DFT results

scheelite-type lutetium vanadate, (001) face, 11.0 Å thin film / DFT (PBEsol) / surface energy 0.77 J/m2
Fe2NiPt (Pmmm, No. 47), (110) face, 4.2 Å thin film / WC / net moment 1.72 μB/atom